Computed values

| compound | system | functional | remark | result |
|---|---|---|---|---|
| (0001) face of beta-Si₃N₄ carrying 6.0 NH₂ and 6.0 NH groups per square nanometer | etch step (*N)2(*NH)Si(OH) + H2O(g) → (*N)2Si(OH)2···*NH2 (H2O adding across the Si-N back bond (to *NH), with a neighbouring group of the surface as the proton's relay), A_cell = 1.50 nm² | rev-vdW-DF2//r2SCAN+rVV10 | not checked against measurements | adsorption energy before reaction (negative if bound) -0.53 eV; reaction energy (from the separated reactants to the product) 0.99 eV |
| 4H-SiC(112̄0) with H on all other sites | reaction H2O(g) → OH* + H* (dissociative adsorption; OH goes to the Si atom and H to the C atom) at two bonded surface atoms (bare Si and bare C), in-plane supercell area 1.07 nm² | rev-vdW-DF2//r2SCAN+rVV10 | not checked against measurements | adsorption energy before reaction (negative if bound) -0.89 eV; reaction energy (from the separated reactants to the product) -3.74 eV |
| H-covered Si(111) surface, apart from the reacting sites | reaction SiHCl3(g) → SiHCl2* + Cl* (dissociative adsorption) at two neighbouring top atoms (bare Si and bare Si), in-plane supercell area 1.15 nm² | RPBE//r2SCAN+rVV10 | not checked against measurements | adsorption energy before reaction (negative if bound) 0.20 eV; reaction energy (from the separated reactants to the product) -1.74 eV |
| amorphous SiO₂ slab terminated with OH at an areal density of 4.1 nm⁻² | etch step (*O)2Si(OH)2 + HCOOH(g) → (*O)Si(OCHO)(OH)2 + *OH (HCOOH breaking the Si-O back bond; once the site has reacted with 1 H2O), at the silicon atom originally bound to oxygen at 1.61, 1.63, 1.63 and 1.63 Å, with the 1.63 Å bond being cleaved, 1.45 nm² slab model | RPBE//r2SCAN+rVV10 | not checked against measurements; one patch of a glass that a learned potential made; one site of one small amorphous model; the surface is metastable, as it has a lower form | adsorption energy before reaction (negative if bound) -0.22 eV; reaction energy (from the separated reactants to the product) 0.40 eV; reaction energy (from the separated reactants to the product, at the best site found) 0.42 eV |
| Si(001)-2x1:H containing one Ge atom in the subsurface position right below the reaction site | reaction PH3(g) + H* → PH2* + H2(g) (exchange with a surface group; the two bonds swap partners) at a surface Si atom, in-plane supercell area 2.36 nm² | RPBE//r2SCAN+rVV10 | not checked against measurements | adsorption energy before reaction (negative if bound) 0.20 eV; reaction energy (from the separated reactants to the separated products) -0.06 eV; reaction energy (from the separated reactants to the adsorbed products, before desorption) -0.05 eV; desorption energy of the gaseous product -0.02 eV |
| hydrogen-terminated germanium (111) with one Ge-H bond per top-layer atom | etch step (*Ge)3GeH + HCl(g) → (*Ge)2GeHCl + *GeH (HCl breaking the Ge-Ge back bond), A_cell = 1.25 nm² | rev-vdW-DF2//r2SCAN+rVV10 | not checked against measurements | adsorption energy before reaction (negative if bound) -0.15 eV; reaction energy (from the separated reactants to the product) 0.36 eV |
| clean (110)-oriented InAs surface | reaction Ga(CH3)3(g) → Ga(CH3)2* + CH3* (dissociative adsorption; Ga(CH3)2 goes to the As atom and CH3 to the In atom) at two bonded surface atoms (bare In and bare As), in-plane supercell area 1.57 nm² | r2SCAN+rVV10 | not checked against measurements | adsorption energy before reaction (negative if bound) -1.06 eV; reaction energy (from the separated reactants to the product) -1.14 eV |
| amorphous Al2O3 with 7.2 OH per nm² | etch step *Al + *OH + HCl(g) → *Al-Cl + H2O(g) (HCl turning OH into H2O), 1.11 nm² cell | RPBE//r2SCAN+rVV10 | not checked against measurements; one patch of a glass that a learned potential made; other bonds change too; the surface is metastable, as it has a lower form | adsorption energy before reaction (negative if bound) -0.10 eV |